TiPtAu₇ (Imm2) | EAM (force field) (remark: doubtful: it relaxed to a cell whose proportions differ from the given one's by over 8%) | shear modulus (Hill average): 26.28 GPa | Young's modulus (Hill average): 74.60 GPa | Poisson's ratio (Hill average): 0.419 | longitudinal speed of sound in a polycrystal: 3.274 km/s | transverse speed of sound in a polycrystal: 1.221 km/s | elastic Debye temperature: 160.6 K
BaPdPb₃ (I4mm) | DFT (PBEsol) | shear modulus (Hill average): 16.36 GPa | Young's modulus (Hill average): 44.56 GPa | elastic constant C11: 75.25 GPa | elastic constant C12: 39.76 GPa | elastic constant C13: 44.92 GPa | elastic constant C33: 73.24 GPa
Hf₅Zn₂Al (I4/mmm), lattice parameters set to Ti₅Zn₂Al values | PET-MAD-S 1.6 (machine-learned potential) | shear modulus (Hill average): 77.41 GPa | Young's modulus (Hill average): 205.3 GPa | elastic constant C11: 263.3 GPa | elastic constant C12: 157.8 GPa | elastic constant C13: 169.5 GPa | elastic constant C33: 251.7 GPa
Mg₂SnSi₂O₈ (C2/m) | SevenNet-0 (machine-learned potential) | shear modulus (Hill average): 54.12 GPa | Young's modulus (Hill average): 144.8 GPa | Poisson's ratio (Hill average): 0.338 | longitudinal speed of sound in a polycrystal: 7.182 km/s | transverse speed of sound in a polycrystal: 3.550 km/s | elastic Debye temperature: 542.6 K